First-principles data

We ran HSE06+D3(BJ) on neutral v_{Zr} (next to 2 S and 4 Se) in monoclinic ordered Hf0.5Zr0.5S0.5Se1.5 in P2/m (24 atoms/cell) and found that its computed widest gap near the Fermi level is 1.073 eV and its computed gap between filled and empty levels is 1.073 eV.